| Crystal | Symmetry | System | Theory | Remark | Result |
|---|---|---|---|---|---|
| corundum (alumina) | - | native aluminum interstitial, net spin 1 μB at charge 0 and 0 μB at charge -1, in a metastable form at charge 0 | DD-r²SCAN | such values missed their lab check | relaxation energy (charge 0, from the geometry of charge -1) 1.45 eV; Huang Rhys factor (charge 0, from the geometry of charge -1) 23; effective phonon energy (charge 0, along the 0/-1 configuration coordinate) 54 meV; relaxation energy (charge -1, from the geometry of charge 0) 1.69 eV; Huang Rhys factor (charge -1, from the geometry of charge 0) 26; effective phonon energy (charge -1, along the 0/-1 configuration coordinate) 58 meV |
| 4H-silicon carbide | - | substitutional boron impurity at the silicon site, on the hexagonal site of Si, net spin 1 μB at charge 0 and 0 μB at charge -1 | HSE06 | from an extrapolated curve; such values missed their lab check | relaxation energy (charge 0, from the geometry of charge -1) 0.59 eV; Huang Rhys factor (charge 0, from the geometry of charge -1) 13 |
| zincblende gallium arsenide | F-43m | substitutional bismuth impurity at the gallium site | r²SCAN with HSE06 band edges | unreliable, as a larger cell changes the relaxation energy greatly | relaxation energy (hole capture at charge 0) 0.32 eV |
| gallium antimonide-I | - | antisite gallium on the antimony sublattice, net spin 1 μB at charge -1 and 0 μB at charge -2 | HISS | from an extrapolated curve; such values missed their lab check | relaxation energy (charge -1, from the geometry of charge -2) 0.11 eV; Huang Rhys factor (charge -1, from the geometry of charge -2) 8.4 |
| monoclinic HfO2 | P21/c | Nb on Hf's site next to Si on Hf's site, net spin 2 μB at charge -1 and 1 μB at charge -2, in a metastable form at charge -2 | HISS | such values missed their lab check | relaxation energy (charge -1, from the geometry of charge -2) 1.03 eV; Huang Rhys factor (charge -1, from the geometry of charge -2) 28; effective phonon energy (charge -1, along the -1/-2 configuration coordinate) 31 meV; effective phonon energy (charge -2, along the -1/-2 configuration coordinate) 28 meV |
| argutite (germanium dioxide) | - | substitutional molybdenum impurity at the germanium site, net spin 2 μB at charge 0 and 3 μB at charge -1 | DD-r²SCAN | such values missed their lab check | relaxation energy (charge 0, from the geometry of charge -1) 0.91 eV; Huang Rhys factor (charge 0, from the geometry of charge -1) 11; effective phonon energy (charge 0, along the 0/-1 configuration coordinate) 81 meV; relaxation energy (charge -1, from the geometry of charge 0) 0.92 eV; Huang Rhys factor (charge -1, from the geometry of charge 0) 11; effective phonon energy (charge -1, along the 0/-1 configuration coordinate) 80 meV |
| monoclinic ZrO2 | P21/c | C on O's site, on the O site with 4 Zr neighbours at a mean 2.21 Å, net spin 1 μB at charge +1 and 0 μB at charge 0, in a metastable form at charge +1 | HSE06 | one charge is never the lowest (negative U); such values missed their lab check | relaxation energy (charge +1, from the geometry of charge 0) 1.21 eV; Huang Rhys factor (charge +1, from the geometry of charge 0) 33; effective phonon energy (charge +1, along the +1/0 configuration coordinate) 32 meV; relaxation energy (charge 0, from the geometry of charge +1) 1.14 eV; Huang Rhys factor (charge 0, from the geometry of charge +1) 30; effective phonon energy (charge 0, along the +1/0 configuration coordinate) 32 meV |
| ordered Hf0.5Zr0.5O2 | Pc | oxygen vacancy neighboring a substitutional magnesium impurity at the hafnium site, on the O site with 2 Hf + 1 Zr neighbours at a mean 2.11 Å, net spin 0 μB at charge 0 and 1 μB at charge -1 | DD-r²SCAN | such values missed their lab check | relaxation energy (charge 0, from the geometry of charge -1) 1.19 eV; Huang Rhys factor (charge 0, from the geometry of charge -1) 34; effective phonon energy (charge 0, along the 0/-1 configuration coordinate) 30 meV; relaxation energy (charge -1, from the geometry of charge 0) 1.11 eV; Huang Rhys factor (charge -1, from the geometry of charge 0) 32; effective phonon energy (charge -1, along the 0/-1 configuration coordinate) 30 meV |
| low quartz (silica) | - | oxygen vacancy neighboring a substitutional fluorine impurity at the oxygen site, net spin 1 μB at charge +2 and 0 μB at charge +1, in a metastable form at charge +2 | HISS | one charge is never the lowest (negative U); the pair isn't bound at some charges; from an extrapolated curve; such values missed their lab check | relaxation energy (charge +2, from the geometry of charge +1) 2.04 eV; Huang Rhys factor (charge +2, from the geometry of charge +1) 77 |
| diamond cubic silicon | - | barium at a substitutional site | DD-RSH-CAM | not converged with the cell's size; unreliable, as a larger cell changes the relaxation energy greatly | relaxation energy (electron capture at charge +1) 0.06 eV |
| wurtzite aluminum nitride | P63mc | substitutional iridium impurity at the aluminum site, net spin 0 μB at charge +2 and 1 μB at charge +1 | HSE06 | such values missed their lab check | relaxation energy (charge +2, from the geometry of charge +1) 0.74 eV; Huang Rhys factor (charge +2, from the geometry of charge +1) 13; effective phonon energy (charge +2, along the +2/+1 configuration coordinate) 49 meV; relaxation energy (charge +1, from the geometry of charge +2) 0.77 eV; Huang Rhys factor (charge +1, from the geometry of charge +2) 13; effective phonon energy (charge +1, along the +2/+1 configuration coordinate) 50 meV |
| beta-Ga2O3 | C2/m | Na on Ga's site, on the Ga site with 6 O neighbours at a mean 2.00 Å, net spin 0 μB at charge 0 and 1 μB at charge -1 | DD-r²SCAN | a lower electronic state was found; such values missed their lab check | relaxation energy (charge 0, from the geometry of charge -1) 2.67 eV |
| wurtzite ZnO | P63mc | P on O's site, net spin 0 μB at charge +1 and 1 μB at charge 0 | HISS | one charge is never the lowest (negative U); a lower electronic state was found; from an extrapolated curve; such values missed their lab check | relaxation energy (charge 0, from the geometry of charge +1) 3.22 eV |
| zincblende gallium phosphide | - | substitutional antimony impurity at the gallium site, net spin 0 μB at charge 0 and 1 μB at charge -1 | r2SCAN | one charge would lose its carrier to a band; from an extrapolated curve; such values missed their lab check | relaxation energy (charge -1, from the geometry of charge 0) 0.24 eV; Huang Rhys factor (charge -1, from the geometry of charge 0) 25 |
| hafnium silicate (HfSiO4) | I41/amd | substitutional nickel impurity at the hafnium site, net spin 2 μB at charge -2 and 1 μB at charge -3 | r2SCAN | from an extrapolated curve; such values missed their lab check | relaxation energy (charge -3, from the geometry of charge -2) 0.88 eV; Huang Rhys factor (charge -3, from the geometry of charge -2) 29 |
| h-boron nitride | - | substitutional carbon impurity at the nitrogen site, net spin 1 μB at charge 0 and 0 μB at charge -1 | HISS | such values missed their lab check | relaxation energy (charge 0, from the geometry of charge -1) 0.47 eV; Huang Rhys factor (charge 0, from the geometry of charge -1) 3.7; effective phonon energy (charge 0, along the 0/-1 configuration coordinate) 115 meV; relaxation energy (charge -1, from the geometry of charge 0) 0.47 eV; Huang Rhys factor (charge -1, from the geometry of charge 0) 3.6; effective phonon energy (charge -1, along the 0/-1 configuration coordinate) 117 meV |